monoclinic AlBP2 (C2/m)
functional: LDA
volume: 14.3 Å³ per atom

TiNbN2 (P-6m2), +2% uniaxial strain along [0001]
functional: GGA-PBEsol
volume: 10.0 Å³ per atom

tetragonal NaLiSc2S4 (P4/mmm)
functional: GGA-PBE
volume: 18.4 Å³ per atom

monoclinic TiBiFe2O6 (C2/m)
functional: GGA-PBEsol
remark: not the ground state
volume: 12.0 Å³ per atom

tetragonal BaSrTi2O6 (BST50) (P4/mmm), uniaxial strain ∥ [001]: +1%
functional: PET-OMat-S (machine-learned potential)
volume: 12.8 Å³ per atom

trigonal ordered MgS0.5Se0.5 (P3m1)
functional: r²SCAN
volume: 24.3 Å³ per atom

Sr2TiSnO6 (Fm-3m)
functional: PET-MAD-S 1.6 (machine-learned potential)
volume: 12.7 Å³ per atom

hexagonal ordered In0.5Al0.5N (P-6m2), pressurized to 8 GPa
functional: r²SCAN
volume: 12.1 Å³ per atom